Simulation summary

Cs3NaSn4 (#15) by DFT-PBE → formation energy -0.28 eV/atom
Ti2V4H13 (#38) by DFT-r2SCAN → energy above competing phases 37 meV/atom, states at Fermi level 0.29 per eV per atom
LuCdF5 (#194) by DFT-PBE → formation energy -3.13 eV/atom
Eu2RhPd (#51) by DFT-r2SCAN (remark: the magnetic order is undecided) → largest atomic moment 6.79 μB, magnetisation 0.00 T, size of the spin polarisation at Fermi level 0.0 %, lead of parallel spins over the best other order -2 meV per magnetic atom
zircon-type ScAsO4 (#141) by DFT-HSE06 → formation energy -2.36 eV/atom
BaFe4O7 (#149) by r2SCAN+U fit to orders, Monte Carlo → Néel temperature by the fit to orders 772 K [measured: BaFe4O7 (phase not stated): Néel temperature 945 K (Mossbauer spectroscopy)]
2H-ZnS by the Wannier-Mott model (on r2SCAN's masses and permittivity) → theoretical binding energy of the exciton that the optical gap counts 0.07 eV
KPSe2S (Immm) by DD-r2SCANH with spin-orbit coupling → theoretical band gap 2.52 eV
Ta3VRe2Al2 (#5) by DFT-r2SCAN → bulk modulus 226 GPa
Ni3CuAs2Se2 (#164) by DFT-r2SCAN → magnetic moment 0.00 μB/atom
BaW3N6 (#176) by DFT-r2SCAN → magnetic moment 0.00 μB/atom
Al2V4O13 (C2) by DFT-PBE → volume 28.5 Å³/atom
AgMn3CrSe5 (#160) by DFT-r2SCAN → density 5.82 g/cm³, energy above competing phases 52 meV/atom, cohesive energy 3.62 eV/atom, states at Fermi level 0.17 per eV per atom
Mn5Si3C (#193) by DFT (LDA) → volume 10.0 Å³/atom
InF3 (#167) by DFT-HSE06 → theoretical least direct gap 6.51 eV [measured: band gap 8.2 eV]
MgAl2SiAs4 (#31) by DFT-HSE06 → theoretical least direct gap 2.34 eV